Calculated properties

## a-InGaZnO4 (low density, 4.75 g/cc), O atom (bonded to 3 In; 3.38 Å from the defect) at interstitial H (charge +1; as a hydroxyl; nearest metals In at 2.7 Å, In at 2.8 Å, Zn at 2.9 Å, In at 3.2 Å and In at 3.6 Å)
DFT (r2SCAN) results
remark: not checked against measurements; a learned potential made the glass; includes a lasting rearrangement of the glass; without the cell's charged background, about 0.2 eV higher per unit of positive charge; with the core hole its sign may differ
O 1s binding energy shift without final-state effects, relative to the O average in the defect-free film: 0.14 eV
O 1s BE shift (initial state only, same atom, defective minus pristine): 0.21 eV

## Rh in Fm-3m, free-standing 0.27 nm thick (110) film, 2 atomic layers, 300 K, current along [1-10]
PBEsol + non-self-consistent spin-orbit coupling on rescaled r²SCAN geometries results
remark: not checked against measurements
Sharvin conductance per width GSh/W at a Fermi-level offset of -0.2 eV: 6.37 G₀/nm
Sharvin conductance per width GSh/W at a Fermi-level offset of -0.1 eV: 6.53 G₀/nm
Sharvin conductance per width GSh/W at a Fermi-level offset of +0.1 eV: 7.36 G₀/nm
Sharvin conductance per width GSh/W at a Fermi-level offset of +0.2 eV: 7.73 G₀/nm

## hydroxylated (-111) surface of monoclinic HfO2 with 2.3 terminal and 2.3 bridging OH groups per nm², surface Hf atom (bonded to 6 O and H, and to C of the adsorbate; 1.8 Å below the adsorbate-free surface's top heavy atom) beside intact adsorbed AlMe2(OiPr), surface coverage 0.76 nm⁻²
r²SCAN ΔSCF on r²SCAN+rVV10 geometries results
remark: its lab check passed, but had no case like this; its calibration, in a metal, may not carry over; less sure for a transition metal in a compound
BE(Hf 4f7/2) relative to E_vac of the surface prior to adsorption (single-line experimental calibration): 21.42 eV

## zincblende SiGe, Ge vacancy defect, ordered compound, not a random alloy, M_tot(q = -2) = 2 μB, M_tot(q = -3) = 1 μB
DFT (r2SCAN) results
remark: the same atoms are lower as another defect; the spin is unsure; it has rearranged away from the named sites
mass-weighted displacement ΔQ between charge states -2 and -3: 11.50 amu^½ Å
max. atomic displacement, -2/-3: 1.78 Å

## amorphous SiO2 surface at a coverage of 4.1 F atoms per nm², O atom (in C2H4O; bonded to C, and to Si of the surface) of reacted MeCHO (inserted into a surface Si-O bond), surface coverage 0.69 nm⁻²
HSE06 ΔSCF on r²SCAN+rVV10 geometries results
remark: not checked against measurements; one small patch, and a learned potential made the glass; the surface is metastable, as it has a lower form; other products may be lower
core-level O 1s binding-energy shift (relative to O bonded to C in gaseous MeCHO): 0.01 eV

## gas-phase reaction CoCp(CO)2 → CoCp(CO) + CO
optB88-vdW//PBE0-D3(BJ) results
remark: the same calculation in ωB97M-V missed its lab check
molar reaction enthalpy at 298 K: 215.3 kJ/mol

## free pair of neutral technetium atoms, for the lowest-energy unrestricted determinant found
scalar-relativistic PBE0 results
remark: unlike r2SCAN's
net number of unpaired spins at a separation of 0.45 Å: 2
net number of unpaired spins at a separation of 1.1 Å: 2

## hydroxyl-covered monoclinic ZrO2(-111) with a bridging OH density of 4.5 × 10¹⁴ cm⁻², surface Zr atom (bonded to 6 O, and to O of the adsorbate; 1.8 Å below the adsorbate-free surface's top heavy atom) beside reacted MeSO3H (split into CH3O3S (on Zr) and H (on O)), surface coverage 0.75 nm⁻²
r²SCAN ΔSCF on r²SCAN+rVV10 geometries results
remark: its lab check passed, but had no case like this; other products may be lower; less sure for a transition metal in a compound
Zr 3d5/2 binding energy shift relative to the substrate peak: 0.16 eV
initial-state contribution to the substrate-referenced zirconium 3d5/2 binding-energy shift: 0.10 eV
final-state term of ΔEB(Zr 3d5/2) relative to the substrate peak: 0.06 eV

## amorphous In-Ga-Zn oxide (In:Ga:Zn = 3:1:1), In atom (bonded to 5 O and 1 H; to 6 O without the defect; 1.84 Å from the defect) at an O vacancy holding two H (charge 0; as two H on metals; the missing O was bonded to 3 In; nearest metals In at 2.0 Å, In at 2.2 Å, In at 2.5 Å, Zn at 2.6 Å and In at 3.6 Å)
DFT (r2SCAN) results
remark: such values missed their lab check, which had only other elements; a learned potential made the glass
C_Q(¹¹⁵In): 126 MHz
ηQ: 0.69

## 5-atom Au cluster on the Mo(110) surface, lowest-energy structure found, unreacted with the surface
DFT (PBEsol) results
remark: the same calculation in r2SCAN+rVV10 missed its lab check
energy gain per atom on clustering of isolated adatoms (positive if clustering is favourable): 0.12 eV
formation energy per atom with respect to bulk metal: -0.45 eV
average binding energy per atom of the supported cluster, free-atom reference (positive = bound): 4.19 eV
fragmentation energy, N → 3 + 2 atoms, both fragments adsorbed: 0.24 eV

## otherwise clean Si(001)-2×1, reaction In(CH3)2* → InCH3* + CH3* (decomposition of an adsorbed fragment; the group's CH3 moves to a surface Si atom that is three or more bonds from its site, and its In atom bonds to a surface Si atom that is two bonds from its site) at the two atoms of one dimer (Si-In(CH3)2 and Si-CH3), 2.36 nm² cell
transition-state theory on RPBE//r²SCAN+rVV10 results
remark: r2SCAN+rVV10 missed its lab check on barriers; the path was followed in a higher electronic state; the surface rearranged as it relaxed
log10 k (k in s⁻¹) at 400 °C: 11.0
log10 k (k in s⁻¹) at 600 °C: 11.4
log10 k (k in s⁻¹) at 800 °C: 11.7
log10 k (k in s⁻¹) at 1000 °C: 11.8

## single-layer WSe2 with an amorphous Al2O3 overlayer, mean line of the regular Al atoms inside the amorphous Al2O3 in a stack
PBEsol on HSE06+D3(BJ) geometries results
remark: one small model of the interface; the frozen core made Al's shifts 12% off in test molecules
standard deviation of the initial-state Al 2p core-level shift across atoms: 0.36 eV

## clean Ge(001)-(2×1) under +1.5% biaxial strain, reaction AsH3(g) → AsH2* + H* (dissociative adsorption) at the two atoms of one dimer (bare Ge and bare Ge), A = 2.64 nm² per surface cell
HSE06-D3(BJ)//r²SCAN+rVV10 results
remark: not checked against measurements
precursor-state adsorption energy before reaction (negative = bound): -0.95 eV
overall reaction energy, from the separated reactants to the product: -1.84 eV

## HfSiO4 in I41/amd, vacancy of Hf next to interstitial H, charge -3, C1 symmetry, local vibrational mode: the only one, mainly a stretch of O-H
DFT (r2SCAN) results
mode kinetic energy fraction on the defect H: 0.94
squared amplitude of the normalised mass-weighted eigenvector on one O atom at a distance of 0.97 Å from the defect H: 0.06
polar angle θ of the displacement relative to c (defect H): 86 degrees

## gaseous Rh(cod)Cp, 10 Pa in 100 Pa of N2, cod: 1,5-cyclooctadiene
unimolecular rate theory on ωB97M-V//PBE0-D3(BJ) results
remark: this method missed its lab check on main-group rates; faster routes may be missing; the fastest channel needs a change of spin, so may be far slower; unsure, as CCSD(T) disagrees
log10(k_max / s⁻¹) for total one-step unimolecular decomposition at 100 °C, with k_max an upper bound: -26.1
log10(k_max / s⁻¹) for total one-step unimolecular decomposition at 200 °C, with k_max an upper bound: -16.3
log10(k_max / s⁻¹) for total one-step unimolecular decomposition at 300 °C, with k_max an upper bound: -9.9
log10(k_max / s⁻¹) for total one-step unimolecular decomposition at 400 °C, with k_max an upper bound: -5.5
lower bound on the temperature at which the total one-step unimolecular decomposition rate reaches 0.01 s⁻¹: 505 °C

## amorphous In-Ga-Zn oxide (In:Ga:Zn = 1:4:1), O atom (bonded to 2 Ga and 1 Zn; 2.52 Å from the defect) at an O vacancy holding one H (charge +1; as H on metal; the missing O was bonded to 3 Ga; nearest metals Ga at 1.8 Å, Ga at 2.0 Å, Ga at 2.1 Å, Ga at 2.8 Å and Ga at 3.4 Å)
LAK on r²SCAN geometries results
remark: such values missed their lab check; a learned potential made the glass
¹⁷O NMR quadrupolar coupling parameter C_Q: 5.09 MHz

## gaseous OsCp, name: (cyclopentadienyl)osmium
PBE0-D3(BJ)//ωB97X-D3(BJ) results
remark: a structure keeps a stray imaginary mode
VIE: 6.09 eV

## AlH2(hfac) adsorbed on Al-terminated θ-CuAl2(001), hfac: hexafluoroacetylacetonate
r²SCAN+rVV10//rev-vdW-DF2 results
remark: the same calculation in rev-vdW-DF2 missed its lab check on binding energies
free energy of adsorption with harmonic vibrational contributions at 200 °C and 10 Pa: -1.52 eV
free energy of adsorption with harmonic vibrational contributions at 300 °C and 10 Pa: -1.21 eV
free energy of adsorption with harmonic vibrational contributions at 400 °C and 10 Pa: -0.90 eV

## clean (0001) facet of Ru, reaction Ru(cymene)(chd) → Ru(cymene)* + chd* (Ru(cymene)(chd) = (1,3-cyclohexadiene)(p-cymene)ruthenium) at a full inhibitor layer of (dimethylamino)trimethylsilane (bound by SiMe3(NMe2) → SiC5H14N* + ½ H2; 1.9 per nm²), less one molecule per cell,, A = 1.57 nm² per cell
rev-vdW-DF2//r²SCAN+rVV10 results
remark: not checked against measurements
reaction energy to the adsorbed products, relative to the separated reactants: -1.36 eV

## gas-phase electron-impact dissociative ionization CF3CH2CHF2 + e⁻ → CF3CH2⁺ (rearranged) + CHF2 + 2e⁻, parent molecule: 1,1,1,3,3-pentafluoropropane
r²SCAN-D4//ωB97X-D3(BJ) results
thermochemical onset at 0 K: 12.71 eV

## 6-atom Ni cluster on hydroxylated α-Al2O3(0001), with 15.3 bridging OH per nm², prior to any reaction with the substrate
HSE06+D3(BJ)//r²SCAN+rVV10 results
remark: the same calculation in r2SCAN+rVV10 missed its lab check; the flat form isn't level
energy of the heaped or upright form less the flat-lying form: 0.62 eV

## silicon dangling bond with one germanium and two silicon neighbors close to the interface of nitrided SiO2 on Si0.75Ge0.25(110) coherently strained to silicon, Si0.75Ge0.25 side of interface 2, d = 1.0 Å
HISS results
remark: one site in one model; shallow levels aren't counted
stable charge state at the VBM of Si0.75Ge0.25: 0.00 e
q (EF at Si0.75Ge0.25 CBM): -1 e

## wz-GaN:Zn,Ta with 4.17% Zn and 2.08% Ta as percentages of all cation sites, fully relaxed, single Ga45Zn2TaN48 SQS, single domain
DFT-LDA results
remark: the same calculation in r2SCAN+rVV10 missed its lab check
piezoelectric strain coefficient d33: 3.0 pm/V
piezoelectric strain coefficient d31: -1.6 pm/V
piezoelectric strain coefficient d15: -3.4 pm/V
d33,f of a substrate-clamped film along the c axis: 2.18 pm/V

## polar orthorhombic (Pca21) Hf0.5Zr0.5O2 with N on 3.12% of the anion sites and compensating vacancies on 1.56% of the O sites, stress-free, one quasi-random Hf16Zr16O61N2 cell, uniform polarization reversal with oxygen crossing the cation planes, through Pbcm
DFT (r2SCAN) results
remark: not checked against measurements
polarisation switching barrier: 174.2 meV per formula unit
reaction energy of polarization switching, E_final − E_initial, without dopant rearrangement: 17.5 meV per formula unit
half of the polarisation reversal 2P_s along the c-axis: 68.2 μC/cm2

## TiSi2 (titanium disilicide) in #70, unsupported 0.85-nm-thick nanosheet with (001) faces, made, [1-10] transport at 300 K, thickness of 4 atomic layers, lattice parameters ordered a < b < c
PBEsol on rescaled r²SCAN geometries results
remark: not checked against measurements
Sharvin conductance per width GSh/W at a Fermi-level offset of -0.2 eV: 6.12 G₀/nm
Sharvin conductance per width GSh/W at a Fermi-level offset of -0.1 eV: 6.49 G₀/nm
Sharvin conductance per width GSh/W at a Fermi-level offset of +0.1 eV: 7.52 G₀/nm
Sharvin conductance per width GSh/W at a Fermi-level offset of +0.2 eV: 7.68 G₀/nm

## polar orthorhombic (Pca21) ZrO2 with Sc on 6.25% of the cation sites and Nb on 6.25% of the cation sites, stress-free, one quasi-random Zr28Sc2Nb2O64 cell, uniform polarization reversal with the polar and spacer layers swapping roles
DFT-LDA results
remark: not checked against measurements
reaction energy of polarization switching, E_final − E_initial, without dopant rearrangement: 1.3 meV per formula unit
half of the polarisation reversal 2P_s along the c-axis: 57.0 μC/cm2

## hydroxylated bixbyite In2O3(111), with 3.4 bridging OH per nm², reaction O-H* + InCp → O-In* + CpH (first ligand exchange), 1.78 nm² cell
transition-state theory on RPBE//r²SCAN+rVV10 results
remark: r2SCAN+rVV10 missed its lab check on barriers; a higher saddle may lie on the way; a lower path may exist
log10 of the reaction rate per free site in s⁻¹ from the gas at 1 Torr and 300 °C: -5.3
log10 of the reaction rate per free site in s⁻¹ from the gas at 1 Torr and 400 °C: -4.2
log10 of the rate constant in s⁻¹ from the adsorbed state at 100 °C: -3.6
log10 of the rate constant in s⁻¹ from the adsorbed state at 200 °C: -0.1
log10 of the rate constant in s⁻¹ from the adsorbed state at 300 °C: 2.3
log10 of the rate constant in s⁻¹ from the adsorbed state at 400 °C: 3.9

## LiF(100) surface, reaction Li* + F* + HCOOH(g) → Li vacancy + Li(HCOO)(g) + HF(g) at a top Li atom (originally bonded to 5 F), surface area of 1.18 nm² per cell
HSE06-D3(BJ)//r²SCAN+rVV10 results
remark: r2SCAN+rVV10 missed its lab check on which materials etch
overall reaction energy per atom removed: 3.77 eV

## Er-doped monoclinic HfO2 (P21/c) with Er on 6.25% of cation sites and charge-compensating vacancies on 1.56% of O sites, lattice-matched to the polar phase's (001) plane under 0% biaxial strain, own minimum-energy orientation, cation disorder from a single Hf30Er2O63 SQS
r²SCAN+rVV10 results
average dynamical charge of Er, Born (transverse): 3.85 e
average dynamical charge of Hf, Born (transverse): 5.10 e
average dynamical charge of O, Born (transverse): -2.55 e

## HfO2 in the monoclinic P21/c phase, La substituting on 3.12% of cation sites and F on 1.56% of anion sites, 0 GPa, Hf31LaO63F quasirandom supercell, single configuration
r²SCAN+rVV10 results
mean atomic charge of La from Bader analysis: 2.15 e
mean atomic charge of Hf from Bader analysis: 2.72 e
mean atomic charge of O from Bader analysis: -1.36 e
mean atomic charge of F from Bader analysis: -0.80 e

## wz-AlN:Ca,Hf with 25% Ca and 25% Hf as percentages of all cation sites, zero stress, single Al24Ca12Hf12N48 SQS, lowest-energy unconstrained switching path found, 48 f.u. reversed
r²SCAN+rVV10 results
V/N_cation at the transition state: 25.97 Å^3
axial ratio c/a of the saddle-point configuration: 1.469
theoretical energy band gap (at the transition state): 1.8 eV

## an O vacancy with added 2 H near the interface of amorphous Al2O3 on amorphous InGaZnO4, 1.6 Å into the amorphous InGaZnO4 from interface 2
TASK results
remark: one site in one model; the glass itself may hold the carrier; the passivant doesn't stay bonded at the defect; a nearby site is lower; a lower state of another sort isn't counted; includes a wider rearrangement of the stack; an unsure charge correction; the same calculation in HSE06 missed its lab check
(+4/+2) charge transition level above the a-InGaZnO4 VBM: 1.62 eV